## phosphorus oxynitride (Cc)
HSE results
theoretical VBM–CBM gap: 6.7 eV

## lithium molybdate(IV) (P-1)
r2SCAN+U results
theoretical VBM–CBM gap: 1.5 eV

## gamma-copper(I) bromide (F-43m)
HSE results
theoretical VBM–CBM gap: 2.2 eV
lab value: band gap 3.05 eV (zinc blende, 298 K)

## Mg4CoO5 (I4/m)
r²SCAN results
theoretical VBM–CBM gap: 1.5 eV

## CuF₂O₂Sr₂ (Cmce)
r²SCAN results
theoretical VBM–CBM gap: 0.6 eV

## CuRb₂S₄Ta (Fddd)
HSE results
theoretical VBM–CBM gap: 3.0 eV

## Ag₂CsSe₂Tl (P2₁/m)
HSE results
theoretical VBM–CBM gap: 1.7 eV

## GePdS₃ (C2/m)
r2SCAN+rVV10 results
theoretical VBM–CBM gap: 1.3 eV

## CuLiO (P4₂/ncm)
HSE results
theoretical VBM–CBM gap: 2.7 eV

## Ba₂BiI (R-3m)
HSE results
theoretical VBM–CBM gap: 1.5 eV

## K₂S₃Ti (Cmc2₁)
GGA-PBE results
theoretical VBM–CBM gap: 1.2 eV

## CsBePO4 (F-43m)
r²SCAN results
theoretical VBM–CBM gap: 6.3 eV

## Cs₂F₆V (I4/mmm)
HSE results
theoretical VBM–CBM gap: 3.4 eV

## ordered Hf₀.₂Ti₀.₈P (R-3m)
r²SCAN results
theoretical VBM–CBM gap: 0.0 eV

## CuFTe₂ (P2₁)
HSE results
theoretical VBM–CBM gap: 1.2 eV

## CuZr₂ (I4/mcm), ISPIN = 1
r²SCAN results
theoretical VBM–CBM gap: 0.0 eV
lab value: CuZr2 (I4/mmm): band gap 0 eV (a metal, no gap)

## Cs2AuICl6 (P21/c)
r2SCAN+rVV10 results
theoretical VBM–CBM gap: 1.2 eV

## AlCa₂Cl₇ (C2)
HSE results
theoretical VBM–CBM gap: 6.2 eV

## I₃S₃SbSc₂ (P2₁/m)
r2SCAN+D4 results
theoretical VBM–CBM gap: 1.4 eV

## Ag₂Cl₆Pd (P-31m)
HSE results
theoretical VBM–CBM gap: 1.0 eV

## CdNaO₃Y (C2/m), start: HSE06
GW (G0W0 from HSE06) results
theoretical VBM–CBM gap: 4.5 eV

## K2NaSb (P4/nmm)
HSE results
theoretical VBM–CBM gap: 1.4 eV

## copper thiophosphate (I-42m)
HSE results
theoretical VBM–CBM gap: 2.1 eV

## scandium sulfate (R-3c)
r²SCAN results
theoretical VBM–CBM gap: 5.1 eV